Computed values

r2SCANh run on La2ThN3Cl (R3m) finished: magnetic moment = 0.00 μB per atom